{"formula": "4-atom Sn cluster on a free-standing MoS2 monolayer with 1/16 of the top-layer S atoms removed", "case": "most stable isomer not lying flat on the surface", "xc": "r²SCAN+rVV10", "remark": "the program warned about an electronic state", "minimum Sn–Sn distance within the cluster [Å]": 2.77, "nearest-neighbor distance to a surface S atom [Å]": 2.63, "overall charge state of the cluster from Bader charge analysis [e]": 0.93, "net spin magnetisation of the cluster by Hirshfeld partitioning [μB]": 1.4, "adhesion energy relative to the free cluster frozen in its supported geometry (positive = bound) [eV]": 3.97}
{"formula": "Sn_n (n = 5) on O-precovered W(110) (½ ML O in threefold hollows, 2×1 periodicity)", "case": "most stable isomer not lying flat on the surface", "xc": "r²SCAN+rVV10", "minimum Sn–Sn distance within the cluster [Å]": 2.84, "nearest-neighbor distance to a surface O atom [Å]": 2.19, "overall charge state of the cluster from Bader charge analysis [e]": 0.88, "net spin magnetisation of the cluster by Hirshfeld partitioning [μB]": 0.0, "adhesion energy relative to the free cluster frozen in its supported geometry (positive = bound) [eV]": 5.98}